Calculated properties

When the reaction Ge2H5* → GeH* + GeH4(g) (elimination from an adsorbed fragment; the group's GeH3 leaves with one of its own H atoms) at two bonded surface atoms (Ge-Ge2H5 and Ge-H) on H-covered Si(110) surface, apart from the reacting sites (cell cross-section 1.25 nm² parallel to the surface) is calculated with HSE06-D3(BJ)//r2SCAN+rVV10 (remark: not checked against measurements), the energy of reaction to the separated products is 1.64 eV.
We ran a collision-limit estimate on CCSD(T)//PBE0-D3(BJ) on the gas-phase reaction SiF3(NHEt) → SiF3 + NHEt (remark: not checked against measurements) and found that its log10 of the upper-bound first-order rate constant (s⁻¹) in the high-pressure limit at 200 °C is -33.2, its log10 of the upper-bound first-order rate constant (s⁻¹) in the high-pressure limit at 300 °C is -24.0 and its log10 of the upper-bound first-order rate constant (s⁻¹) in the high-pressure limit at 400 °C is -17.6.
We ran ωB97M-V//ωB97X-D3(BJ) on the formation of W(N(CH3)2)F5 and Al(N(CH3)2)2F from WF6 and Al(N(CH3)2)3 via gas-phase ligand exchange and found that its κ_Eckart (highest TS, 100 °C) is 1, its κ_Eckart (highest TS, 200 °C) is 1, its κ_Eckart (highest TS, 300 °C) is 1 and its κ_Eckart (highest TS, 400 °C) is 1.
When an O vacancy at the 180° domain wall on (11-20) in wurtzite ZnO (armchair domain wall, defect charge +2, wall area per defect 116 Å², moving as a flat plane) is calculated with HSE06 on r2SCAN+rVV10 geometries (remark: not checked against measurements; uncorrected for its images' field, which can attract the wall), the Eb (wall step through the defect, easier direction) is 0.729 eV, the energy barrier for the domain wall to step through the defect in the harder direction is 0.729 eV, the ΔE_barrier for the DW to pass the defect, overall, easier direction is 1.114 eV and the overall activation energy for the domain wall to cross the defect, harder direction is 1.117 eV.
We ran hybrid DFT (HSE06) on amorphous Ga-Zn-O (Ga:Zn = 1:2) (remark: a learned potential made the glass) and found that its fraction of the lowest unoccupied orbital localized on Ga is 15 %, its fraction of the lowest unoccupied orbital localized on Zn is 38 % and its fraction of the lowest unoccupied orbital localized on O is 47 %.
We ran DFT-LDA on rock salt GaN with Yb on 25% of the cation sites (stress-free, one quasi-random Ga36Yb12N48 cell) (remark: the same calculation in r2SCAN+rVV10 missed its lab check) and found that its energy difference from the wurtzite phase, E − E_wurtzite is 493.0 meV per formula unit.
When the reaction HCl(g) → HCl(surface, split or whole) on mono-H-terminated Si(100)-(2×1) (one H bonded to each dimer atom) following adsorption of 0.8 HCl per nm² (simulation cell with a 1.18 nm² cross-section parallel to the surface) is calculated with RPBE//r2SCAN+rVV10 (remark: r2SCAN+rVV10 missed its lab check on metals; a rebuilt layer, which a real surface needn't reach), the mean reaction energy between zero coverage and this coverage is -0.56 eV.
When a Zn atom (with a share of the trapped electrons; neighbours O at 1.89 and 1.97 Å; nearest metal Ga at 2.37 Å; 2.52 Å from the defect) at an O vacancy holding one H (charge -1; as H on metal; the missing O was bonded to 2 Ga and 1 Zn; nearest metals Ga at 1.8 Å, Zn at 2.0 Å, Ga at 2.4 Å, Zn at 2.5 Å and Zn at 3.1 Å) in non-crystalline In–Ga–Zn oxide with [In]:[Ga]:[Zn] = 1:3:6 is calculated with DFT (r2SCAN) (remark: not checked against measurements; a learned potential made the glass; it may ionize in a larger cell; metals trap two of the electrons, and in HSE06 such forms are almost never as stable as charge +1; without the cell's charged background, about 0.2 eV higher per unit of positive charge; with the core hole its sign may differ), the Zn 1s binding energy shift in the initial-state approximation, relative to the Zn mean in the pristine film is 0.52 eV and the Zn 1s BE shift (initial state only, same atom, defective minus pristine) is -0.20 eV.
When atomic F adlayer on Si-terminated NbSi2(10-12) (1.53 nm² of surface per periodic cell) is calculated with r2SCAN+rVV10//rev-vdW-DF2 (remark: not checked against measurements; the surface itself rearranges), the mean energy of formation per adsorbate from F2(g) at 7.8 per nm² is -4.25 eV, the mean energy of formation per adsorbate from F2(g) at 9.8 per nm² is -4.20 eV, the mean energy of formation per adsorbate from F2(g) at 11.7 per nm² is -4.18 eV and the mean energy of formation per adsorbate from F2(g) at 13.7 per nm² is -4.15 eV.
When an O atom (bonded to 2 In and 1 Zn; to 3 In and 1 Zn without the defect; 2.08 Å from the defect) at interstitial H (charge -1; as a hydroxyl; nearest metals Ga at 2.4 Å, In at 2.4 Å, Zn at 2.5 Å, Zn at 2.7 Å and In at 3.1 Å) in non-crystalline In–Ga–Zn oxide with [In]:[Ga]:[Zn] = 2:2:1 is calculated with LAK on r2SCAN geometries (remark: such values missed their lab check; a learned potential made the glass; metals trap two of the electrons, and in HSE06 such forms are almost never as stable as charge +1; includes a lasting rearrangement of the glass), the nuclear quadrupole coupling constant C_Q of ¹⁷O is 3.48 MHz.
We ran HSE06 + one-dimensional multiphonon theory on the point defect C_{O} in monoclinic HfO2 (O site with 3 Hf ligands, mean bond length 2.08 Å, net spin moment 0 μB when the charge is +2 and 1 μB when it is +1, metastable geometry at charge +2) (remark: one charge is never the lowest (negative U); the spin is unsure; a lower electronic state was found; other routes probably dominate; such values missed their lab check badly, and real capture can be far faster) and found that its direct MPE electron capture cross section at 300 K (initial charge +2) is 1.5e-20 cm², its direct MPE electron capture cross section at 150 K (initial charge +2) is 2.4e-21 cm², its direct MPE electron capture cross section at 450 K (initial charge +2) is 1.3e-19 cm², its electron capture coefficient Cn at 300 K by direct multiphonon capture, initial charge state +2 is 1.4e-13 cm³/s and its Ea of the electron capture cross section around 300 K, defect initially in charge state +2 is 0.11 eV.
We ran rev-vdW-DF2 on P2 adsorbed on Al/Rh-terminated RhAl(110) (remark: an adsorbate's atoms are at most weakly bonded to each other) and found that its net atoms-in-molecules (AIM) charge of the adsorbate is -0.76 e, its Δφ on adsorption at 1.01 nm² per adsorbate is 0.15 eV and its ω_max of the adsorbate (harmonic) is 318 1/cm.
We ran r2SCAN+rVV10 on (K, Ta) co-doped Ruddlesden-Popper Sr2TiO4 (2 K on Sr sites and 2 Ta on Ti sites per 4 formula units) (lowest-energy arrangement identified, zero stress, space group P4mm) (remark: not checked against measurements) and found that its K effective coordination number is 8.5, its maximum K displacement from the ideal position is 0.18 angstrom, its mean Ti–X distance (X = bonded atom) is 1.960 angstrom, its shortest Ti bond length is 1.903 angstrom, its Ti effective coordination number is 5.9 and its maximum Ti displacement from the ideal position is 0.03 angstrom.
When InP (F-43m) with Te on 1.56% of the P sites (3.1×10²⁰ cm⁻³) (periodic array of neutral dopants, at the undoped r2SCAN+rVV10 lattice, no spin-orbit coupling) is calculated with TASK on r2SCAN geometries (remark: not checked against measurements), the band velocity at EF normalised to the undoped value after correction for band folding by the dopant array is 1, the spectral weight of the unfolded band at the Fermi surface is 98 %, the Te-projected weight of the band at EF is 0.8 % and the projected weight of the undoped band on the atom to be replaced, at the Fermi surface is 0.7 %.
We ran rev-vdW-DF2 on the decomposition of chemisorbed or physisorbed CH3C(CH)CH3 to surface-bound CH3C(C)CH3 and H on Al/Co-terminated CoAl(110) (remark: this method missed its lab check) and found that its reaction barrier measured from the adsorbed reactant is 0.06 eV.
We ran DFT (r2SCAN) on a freestanding 0.75 nm (100) film of RuAl (space group #221) (5 atomic layers, Al-terminated on both sides, ordered H adlayer of 5.6 atoms/nm² on the top surface, T = 300 K, transport along [011]) (remark: not checked against measurements) and found that its G_ball/W is 5.26 G₀/nm, its ballistic conductance per unit cross-sectional area is 0.547 ×10¹⁵ S/m², its ballistic conductance per unit area relative to bulk is 0.402, its conductivity relative to bulk at the same constant relaxation time is 0.376 and its ballistic conductance relative to the clean film along the same crystal direction is 1.15.
We ran r2SCAN+rVV10 on a 0°-aligned WSe2 bilayer undergoing interlayer slip from AbA-BcB to AbA-CaC stacking (P⊥ = 4 GPa, sites bottom → top, anions uppercase) (remark: not checked against measurements) and found that its lattice constant set equal to that of the freestanding monolayer is 3.303 angstrom, its electrostatic potential step change (top − bottom, in vacuum) is 189.4 mV, its 2D switchable OOP polarization (half the absolute change in dipole moment per area) is 0.838 pC/m, its E_barrier for interlayer sliding is 37.66 meV per unit cell, its sliding energy barrier per unit area is 3.986 meV/Å^2 and its peak shear stress between the layers is 1046 MPa.
When subsurface interstitial O under the Si-terminated NiSi2(111) surface (2.0 O atoms/nm², most stable site 2.58 to 5.16 Å deep) is calculated with rev-vdW-DF2 (remark: a whole plane shifted sideways, so it may depend on the slab's size), the signed vertical distance of O above the clean slab's top atoms is -4.95 angstrom, the d_min(O–Si) is 1.69 angstrom, the d_min(O–Ni) is 1.90 angstrom and the net charge on oxygen (Bader partitioning) is -1.57 e.
When tin segregated at the Cu(111)∥Al-terminated wz-AlN(0001) coincidence interface (substitutional solute on the Cu sublattice at 1.3 Å from the interfacial plane, 0.72 nm² per solute, 13:9 supercell matching, rotation 13.9°, in-plane strain in AlN of -2.2% and -2.2%) is calculated with DFT (r2SCAN) (remark: not checked against measurements; an idealized interface, with no sites tried inside the AlN), the E_seg vs. substitutional solute in bulk Cu (E_seg < 0: segregation favored) is -0.39 eV.
When an O atom (bonded to 2 In and 2 Zn at 1.94 to 2.23 Å) in non-crystalline In–Ga–Zn oxide with [In]:[Ga]:[Zn] = 5:1:6 (sample 2, generated by quenching, no defect introduced) is calculated with r2SCAN with semicore states (remark: such values missed their lab check; a learned potential made the glass), the nuclear quadrupole coupling constant C_Q of ¹⁷O is 2.72 MHz.
When an F atom (bonded to Hf, and to Si of the surface) of intact adsorbed HfF4 on dehydrated amorphous SiO2 surface exposing strained silicon atoms and bearing 1.4 free OH groups per square nanometer (adsorbed at a surface density of 0.69 × 10¹⁴ per cm²) is calculated with r2SCAN ΔSCF on r2SCAN+rVV10 geometries (remark: its lab check passed, but had no case like this; one small patch, and a learned potential made the glass; the surface is metastable, as it has a lower form; partly dissociated, with a bond stretched by over 18%; at best metastable, as a reacted form is lower), the F 1s XPS binding energy referred to the vacuum level of the surface before adsorption and calibrated to a single measured peak is 692.78 eV.
When HfCl4 adsorbed on hydroxylated MgO(111), with 13.1 bridging OH per nm² (1.09 intact molecules per nm²) is calculated with ωB97M-V//r2SCAN+rVV10 (remark: not checked against measurements), the adsorption energy, negative when adsorption is favourable is -2.65 eV.
When the reaction CO2* → CO* + O* on Ni/Si-terminated NiSi(010) (axes b < a < c) is calculated with r2SCAN+rVV10//rev-vdW-DF2 (remark: not checked against measurements), the reaction energy E_rxn, non-interacting separate adsorbates is -0.62 eV.
When an uncharged 180° domain wall in a CuInP2S6-type monolayer of CuInP2S6 (at +4% biaxial strain, started between two rows of mobile ions, two walls per 2 cells) is calculated with DFT (PBEsol) (remark: not checked against measurements; the wall may be at a saddle, and functionals differ widely), the domain wall energy (negative if stripe domains are favored) is -14.18 meV/Å and the peak polar displacement between the walls normalised to that of the uniformly polarised layer is 1.04.
When the gas-phase reaction Mo(CO)5 + SiF(OH)(OSiH3)2 → MoH(OSiF(OSiH3)2)(CO)5 (second reactant: a molecular model of a silanol beside a fluoride; surface modeled: silica) is calculated with ωB97X-D3(BJ) (remark: the product's new H bridges the metal and a ligand's carbon), the H–O distance in the product (broken bond) is 2.59 angstrom, the Mayer bond index for the cleaved H-O bond in the product is 0.02, the length of the newly formed Mo–H bond in the product is 1.79 angstrom, the Mayer bond order (MBO) of the newly formed Mo–H bond in the product is 0.53, the length of the newly formed Mo–O bond in the product is 2.08 angstrom and the Mayer bond order (MBO) of the newly formed Mo–O bond in the product is 0.57.
When the band of the antisymmetric C-H stretch of CH3 bonded to C (6 modes per cell) at the reacting site after the step N-H* + Hf(NEtMe)4 → N-Hf(NEtMe)3* + HNEtMe on β-Si3N4(0001) with 6.0 NH2 and 6.0 NH per nm² (1.5 nm² cell) is calculated with DFT (PBEsol) (remark: such values missed their lab check in r2SCAN+rVV10; the product may have lower forms), the intensity-weighted mean harmonic frequency is 3020 1/cm.
When the reaction La(OiPr)* + 2 F* → La vacancy + LaF2(OiPr)(g) at a top La atom (originally bonded to 9 F) on (0001)-oriented LaF3 surface (simulation cell with a 1.33 nm² cross-section parallel to the surface) is calculated with HSE06-D3(BJ)//r2SCAN+rVV10 (remark: not checked against measurements), the etch product desorption energy is 6.19 eV.
We ran HSE06 on r2SCAN geometries (VASP) on thallium at a substitutional germanium site at the extrinsic stacking fault on the (111) plane in Ge (space group #227) (net charge -1 e) (remark: not checked against measurements) and found that its E_seg at the site nearest the fault plane, negative for binding is 0.016 eV and its E_seg at the most stable site near the fault, negative for binding is -0.032 eV.
We ran DFT (r2SCAN) on an O atom (bonded to 2 Ga and 1 Zn at 1.84 to 2.05 Å) in amorphous In-Ga-Zn oxide (In:Ga:Zn = 2:1:3) (defect-free, quenched sample 2) (remark: such values missed their lab check; a learned potential made the glass) and found that its nuclear quadrupole coupling constant C_Q of ¹⁷O is -4.27 MHz and its quadrupole asymmetry parameter η is 0.87.
We ran r2SCAN+rVV10 on layered hexagonal AlN held planar, containing substitutional oxygen on 6.25% of anion sites compensated by vacancies on 2.08% of cation sites (supercell of Al47N45O3, σij = 0 for all components) (remark: the same calculation in HSE06 missed its lab check) and found that its theoretical energy gap (counting any defect levels) is 4.0 eV.
When the point defect V_{O} in β-Ga2O3 (most favourable atomic arrangement for each defect charge) is calculated with DFT (r2SCAN) (remark: not checked against measurements), the min eig(Pij), elastic dipole tensor, q = +2, EF − E_VBM = 0 (positive for expansion) is 2.8 eV, the intermediate principal value of the elastic dipole tensor (positive = expansive) for charge state +2, Fermi level at the VBM is 5.3 eV and the P_max(q = +2, EF = E_VBM), largest eigenvalue of the elastic dipole tensor (positive = expansion) is 9.5 eV.
We ran ωB97M-V//ωB97X-D3(BJ) on the gas-phase dissociation FeF2(CO)4⁺ → FeF(CO)4⁺ + F (remark: not checked against measurements; a ground state's spin is unsure) and found that its D(0 K) is 2.59 eV.